Computed values

We ran r2SCAN on the aluminum-aluminum pair (AlHf–AlHf) in m-hafnium oxide (μ_tot(q = -1) = 1 μB, μ_tot(q = -2) = 0 μB, q = -2 in a metastable atomic configuration) (remark: one charge is never the lowest (negative U); from an extrapolated curve; such values missed their lab check) and found that its E(q = -1, Req of q = -2) − E(q = -1, Req of q = -1) is 0.99 eV and its Huang–Rhys factor on the q = -1 potential energy surface, starting from the q = -2 structure is 28.
When the aqueous conversion of [VOF(OH)(H2O)3] (distorted octahedral, doublet) to [VOF(OH)(H2O)2] (trigonal bipyramidal, doublet) (balanced with H2O(l)) is calculated with ωB97M-V/SMD//B3LYP-D4 with no outer waters (remark: not checked against measurements), the change in standard Gibbs free energy at 25 °C is -17.0 kJ mol⁻¹.
When the gas-phase ligand exchange MoO2(acac)2 + BCl3 → MoO2(acac)Cl + BCl2OC(CH3)(CHC(CH3)(O)) (acac: acetylacetonate) is calculated with r2SCAN-D4//ωB97X-D3(BJ) (remark: not checked against measurements), the enthalpy of reaction at 298 K is -77.3 kJ mol⁻¹.
We ran PBEsol on the band of the symmetric C-H stretch of CH3 bonded to Al (2 modes per cell) at the reacting site after the step O-SiMe3* + AlMe3 → O-AlMe2* + SiMe4 (earlier: SiMe3(NMe2) binds at O-H and loses NMe2 as HNMe2) on α-cristobalite SiO2(101) surface with 4.9 single silanol groups per nm² (lateral cell size 1.6 nm²) (remark: not checked against measurements; the product may have lower forms) and found that its IR band intensity per simulation cell (electric field along the surface normal) is 1.4 km/mol.
When the recoil ejection of In from the surface of clean (110) surface of In0.5Ga0.5As (In atom held by 3 In-As bonds to the surface, 0.71 Å below the outermost atom, recoil direction 50° from the outward normal with random open azimuth, 1.46 nm² cell, 0 K) is calculated with r2SCAN (remark: not checked against measurements), the single-point removal energy of neutral In with no geometry optimization is 5.33 eV.
When RuO4 adsorbed on chlorinated rutile TiO2(110), with 2.6 terminal Cl and 2.6 bridging Cl per nm² (coverage 0.87 per nm², intact) is calculated with HSE06-D3//r2SCAN+rVV10 (remark: not checked against measurements; depends on the slab's thickness), the adsorption energy (negative if bound) is -1.15 eV.
When the band of the in-plane vibration of H bonded to three Ru (the lower in wavenumber of 2 such; 26 modes per cell) on Ru(0001), with a full layer of H in fcc hollows (lateral cell size 1.0 nm²) is calculated with r2SCAN+rVV10 (remark: not checked against measurements), the IR band intensity per simulation cell (electric field along the surface normal) is 0.1 km/mol.
When the reaction Rh(C2H4)2(acac)* → Rh(C2H4)(acac)* + C2H4* on Rh(111) precovered with 10.2 O per nm² (1.57 nm² cell, acac: acetylacetonate) is calculated with rev-vdW-DF2 (remark: this method missed its lab check on clean surfaces' barriers; it binds differently on the clean surface; the clean surface's value is doubtful), the ΔETS relative to the clean surface (gas-phase reference for both) is 1.66 eV.
We ran HSE06 on an In vacancy near the interface of Al2O3 on In-terminated InP(001) (1.2 Å into the InP from interface 1, the upper cation-terminated (001) face of InP against Al2O3, at a site bonded to 2 O + 2 P) (remark: one site in one model; a metastable level; the defect moves or rebonds away from this site; this method missed its lab check) and found that its (0/-1) charge transition level above the VBM of InP is 1.10 eV, its thermodynamic transition level (0/-1), energy below the conduction band edge of InP is 0.22 eV, its 0/-1 CTL referenced to the VBM of amorphous Al2O3 is 2.82 eV and its depth of the (0/-1) defect level below the conduction band edge of amorphous Al2O3 is 2.61 eV.
We ran LDA on Tm-doped polar orthorhombic ZrO2 (Pca2₁) with Tm on 6.25% of cation sites and charge-compensating vacancies on 1.56% of O sites (fully relaxed, single Zr30Tm2O63 SQS) (remark: not checked against measurements) and found that its direction-averaged optical permittivity is 5.41.
When hafnium disilicide (HfSi2) (space group No. 63) (C49 structure, axes c < a < b, in tension along [010], other stresses relaxed) is calculated with r2SCAN, the strain energy at 30% tensile strain is 394.1 meV per atom.
We ran r2SCAN-D4/SMD//B3LYP-D4 on the oxidation of the Ge–Si bond in the SiGe cluster model GeH2(SiH3)-SiH3 by H2O2 in aqueous solution (with 1 more explicit water and 1 M etchant, oxidation over multiple steps) (remark: this method missed its lab check; ωB97M-V's barriers for Ge and SiGe are far above those from measured etch rates) and found that its maximum Gibbs energy rise from the reactants or any minimum to a later transition state at 25 °C is 134.3 kJ mol⁻¹ and its log₁₀(k_TST/s⁻¹) per bond (25 °C, [etchant] = 1 M) is -10.7.
We ran r2SCAN on an O atom (bonded to 1 In, 1 Ga and 1 Zn; 3.82 Å from the defect) at an O vacancy holding one H (charge -1; as H on metal; the missing O was bonded to 3 In and 1 Zn; nearest metals In at 2.1 Å, In at 2.1 Å, In at 2.4 Å, Zn at 2.4 Å and Zn at 3.0 Å) in amorphous InGaZnO4 (remark: not checked against measurements; a learned potential made the glass; it may ionize in a larger cell; metals trap two of the electrons, and in HSE06 such forms are almost never as stable as charge +1; without the cell's charged background, about 0.2 eV higher per unit of positive charge; with the core hole its sign may differ) and found that its initial-state contribution to the O 1s binding energy shift from the average over O atoms in the defect-free film is -0.63 eV and its O 1s binding energy shift in the initial-state approximation, relative to the same atom without the defect is -0.24 eV.
We ran r2SCAN on C diffusion along the Σ7 (321)[-111] symmetric tilt grain boundary in bcc Mo (remark: this method missed its lab check) and found that its C_i migration barrier, [-111] direction is 0.55 eV and its C_i migration barrier, [1-45] direction is 2.73 eV.
When the silicon-carbon pair (SiHf–CO) in ordered Hf0.5Zr0.5O2 (space group No. 7) (polar orthorhombic phase, Hf and Zr in alternate (001) planes, charge -1, spin 1/2, on the O site with 2 Hf and 2 Zr at a mean 2.19 Å, about C1 symmetry, nucleus: C with 1 Si at 1.87 Å, 2 Zr at 2.33 to 2.44 Å and 1 Hf at 2.35 Å, part of the defect and with the most spin) is calculated with HSE06 (remark: this charge is never the stable one), the ¹³C hyperfine A-tensor eigenvalue closest to zero is -1.46 MHz, the intermediate-magnitude principal value of the ¹³C hyperfine tensor is -4.05 MHz, the largest-magnitude principal component of the carbon-13 HFC tensor is 178 MHz and the part of the ¹³C hyperfine constant a_iso due to core-electron spin polarization is -70.4 MHz.
When an O atom (neighbours Ga at 1.91 Å (which has 3 O), In at 2.10 Å (5 O), In at 2.14 Å (6 O); 2.6 Å from the defect) at an O vacancy with one H 2.2 Å away (charge 0; as H on metal; the missing O was bonded to 3 Ga; the metals nearest to the vacant site are Ga at 1.6 Å, Ga at 1.7 Å, Ga at 2.4 Å, Ga at 3.7 Å and Ga at 3.7 Å) in amorphous In-Ga-Zn oxide (In:Ga:Zn = 1:4:1) is calculated with LAK on r2SCAN geometries (remark: a learned potential made the glass; this form is never the stable one in HSE06), the site-projected s spin magnetisation (PAW sphere) is 0.000 electrons and the p-projected spin density integrated over the atomic PAW sphere is 0.018 electrons.